Computed values

| Crystal | Case | Method | Remark | Result |
|---|---|---|---|---|
| α-cristobalite SiO2(101) surface with 4.9 single silanol groups per nm² | band of the O-H stretch of hydrogen-bonded OH bonded to Si (one mode per cell) at the reacting site after the step Zr-O-H* + Hf(NMe2)4 → Zr-O-Hf(NMe2)3* + HNMe2 (earlier: ZrCl4 binds at O-H and loses Cl as HCl, then H2O replaces the grafted group's Cl with OH, releasing HCl (three times)), 1.6 nm² cell | rev-vdW-DF2 | the product may have lower forms | mean bond distance of the stretching bonds 1.076 Å |
| (2×2)-O/Ru(0001), 0.25 ML in hcp hollow sites | band of the C-C stretch of CH bonded to two C and Ru (mixed with the bend of CH bonded to two C and Ru; the highest in wavenumber of 3 such; 3 modes per cell) at the reacting site after the step RuCp2 → C10H9Ru* + H* (RuCp2 dissociates at a C-H bond of a ring), 1.0 nm² cell | r²SCAN+rVV10 | the product may have lower forms | mean bond distance of the stretching bonds 1.429 Å; interatomic force constant along the bond axis, from the Cartesian Hessian 27.7 eV/Å²; contrib. of named motion to band 71 % |
| 2×1-reconstructed (100) face of silicon with one hydrogen atom chemisorbed on every dimer atom | band of the C-N stretch of N bonded to C and Mo (mixed with the Mo-N stretch of N bonded to C and Mo; the 3rd highest in wavenumber of 3 such; 2 modes per cell) at the reacting site after the step Si-H* + Mo(NtBu)2(NMe2)2 → Si-Mo(NtBu)2(NMe2)* + HNMe2, 1.2 nm² cell | rev-vdW-DF2 | the product may have lower forms | mean bond distance of the stretching bonds 1.452 Å |
| β-Si3N4(0001) surface terminated with 6.0 NH2 and 6.0 NH per nm² | band of the Si-N stretch of NH2 bonded to Si (mixed with the motion of the slab's own bonds; 5 modes per cell) at the reacting site before the step Mo(CO)6 → Mo(CO)5* + CO, 1.5 nm² cell | rev-vdW-DF2 | - | mean bond distance of the stretching bonds 1.741 Å |
| clean (110) surface of tungsten | band of the antisymmetric W-C stretch of C bonded to O, Ru and three W (one mode per cell) at the reacting site after the step Ru(dmbd)(CO)3 → Ru(dmbd)(CO)2* + CO* (dmbd = 2,3-dimethylbutadiene), 1.1 nm² cell | DFT (PBEsol) | the product may have lower forms | mean bond distance of the stretching bonds 2.142 Å |
| pristine (010) face of beta-Ga2O3 | band of the C-H stretch of CH3 bonded to Si (mixed with the antisymmetric C-H stretch of CH3 bonded to N; one mode per cell) at the reacting site after the step SiMe3(NMe2) → SiMe3* + NMe2*, 1.4 nm² cell | r²SCAN+rVV10 | the product may have lower forms | mean bond distance of the stretching bonds 1.097 Å; interatomic force constant along the bond axis, from the Cartesian Hessian 29.5 eV/Å²; contrib. of named motion to band 62 % |
| a-InGaZnO4 (6.9 OH/nm²) | band of the Ga-O stretch of OH bonded to Ga (the higher in wavenumber of 2 such; one mode per cell) at the reacting site before the step O-H* + WF6 → O-WF5* + HF, 1.2 nm² cell | r²SCAN+rVV10 | one small patch, and a learned potential made the glass | mean bond distance of the stretching bonds 1.789 Å; interatomic force constant along the bond axis, from the Cartesian Hessian 19.8 eV/Å² |
| AlN(10-10) with 1 ML OH atop surface Al and 1 ML H atop surface N (one per site) | band of the Al-O stretch of O bonded to Al and Hf (mixed with the Hf-O stretch of O bonded to Al and Hf; one mode per cell) at the reacting site after the step O-H* + Hf(NMe2)4 → O-Hf(NMe2)3* + HNMe2, 0.9 nm² cell | DFT (PBEsol) | the product may have lower forms | mean bond distance of the stretching bonds 1.724 Å |